Simulation summary

Within harmonic transition-state theory on RPBE//rev-vdW-DF2, the reaction CO2* → CO* + O* on Mo(110) precovered with 7.1 CO per nm² (1.12 nm² cell) (remark: any barrier to entering the layer is left out; no saddle, as the path falls straight to the products) is found to have a log₁₀ of the reaction probability per gas-surface collision at 300 °C, without blocking by the layer of -4.3.
Within harmonic transition-state theory on RPBE//rev-vdW-DF2, the reaction Ru(tmm)(CO)3* → Ru(CO)3* + tmm* on Ru(0001) precovered with 3.8 NH per nm² (1.59 nm² cell, tmm: trimethylenemethane) (remark: the barrier may be too high, as the path starts above the reactants' lowest state; DFT didn't follow the whole path; may be too fast, as any rise to the separated fragments isn't counted) is found to have a log₁₀ of the reaction probability per gas-surface collision at 300 °C, without blocking by the layer of -9.3.